Calculations on a Zn atom (bonded to 4 O; to 5 O without the defect; 3.35 Å from the defect) at an O vacancy with one H 2.1 Å away (charge -1; as H on metal; the missing O was bonded to 2 Ga and 1 Zn; the metals nearest to the vacant site are Ga at 1.4 Å, Ga at 1.4 Å, Zn at 2.1 Å, In at 3.1 Å and Zn at 3.1 Å) in a-InGaZnO (In:Ga:Zn = 1:1:2) with LAK on r2SCAN geometries (remark: such values missed their lab check; a learned potential made the glass; metals trap two of the electrons, and in HSE06 such forms are almost never as stable as charge +1) yield a quadrupole coupling C_Q of ⁶⁷Zn of -18.9 MHz.